{"compound": "(0 1 0)-oriented monoclinic Sc₇Y₃ surface", "space_group": "C2/m, #12", "system": "7.0 Å thick film", "method": "r²SCAN+rVV10", "work function φ [eV]": 3.01}
{"compound": "GaMo₂C", "system": "(101̄0)-oriented slab, ca. 8 Å thick, outermost gallium exchanged for indium", "method": "HSE06 hybrid DFT", "work function φ [eV]": 4.25}
{"compound": "YZn2Sn2", "space_group": "Cmcm", "system": "(001) surface, 6.5 Å film", "method": "optPBE-vdW", "work function φ [eV]": 4.25}
{"compound": "AuHfN", "system": "(010)-oriented slab, ≈10-Å-thick layer with the outermost Au substituted by Hg, indices in the ordered crystal's lattice basis", "method": "r2SCAN meta-GGA", "work function φ [eV]": 3.80}
{"compound": "(1 0 0)-oriented monoclinic Ni₄Pd surface", "space_group": "C2/m, #12", "system": "10.8 Å thick film", "method": "rMS-RPBEl", "work function φ [eV]": 4.42}
{"compound": "SbTeSe", "space_group": "C2/m", "system": "(100) surface, 12.5 Å film", "method": "DFT (PBEsol)", "work function φ [eV]": 5.21}
{"compound": "(1 1 0)-oriented L21 AlPd₂Sc surface", "system": "4.5 Å thick film", "method": "r2SCAN meta-GGA", "work function φ [eV]": 3.67}
{"compound": "(0 0 1)-oriented orthorhombic InAg₂ surface", "space_group": "Pnma, #62", "system": "13.2 Å thick film", "method": "HISS", "work function φ [eV]": 4.20}
{"compound": "InCuAuY", "system": "(110)-oriented slab, ca. 10 Å thick, outermost gold exchanged for cadmium", "method": "MGGAC", "work function φ [eV]": 4.24}
{"compound": "In₆MgCa₂", "system": "(101̄0)-oriented slab, ≈11-Å-thick layer with the outermost In substituted by Al, indices in the ordered crystal's lattice basis", "method": "optB88-vdW", "work function φ [eV]": 3.54}
{"compound": "Y2PtIn", "space_group": "P4/mmm", "system": "(110) surface, 5.0 Å film", "method": "HSE06 hybrid DFT", "work function φ [eV]": 3.21}
{"compound": "(101̄0)-oriented hexagonal Pt₂Si₃ surface", "space_group": "P6₃/mmc, #194", "system": "10.1 Å thick film", "method": "SG4", "work function φ [eV]": 4.83}